First-principles data

* InCsO2 (R-3m): PBEsol+D3 elastic constant C33 171.3 GPa, elastic constant C44 36.05 GPa, νH 0.284, polycrystalline longitudinal sound velocity 4.778 km/s, polycrystalline shear wave velocity 2.624 km/s, Debye temperature from elastic wave velocities 342.4 K
* SnIrSe (P21/c): r2SCAN minimum optical phonon frequency ω_min at the Γ point (imaginary modes negative) 84.09 cm-1
* ordered K0.5Rb0.5ClF (Cmcm): PBEsol mean high-frequency relative permittivity 2.655, isotropically averaged refractive index n(λ → ∞) 1.629
* Y2NiGe (Amm2): HSE06 minimum optical phonon frequency ω_min at the Γ point (imaginary modes negative) 112.0 cm-1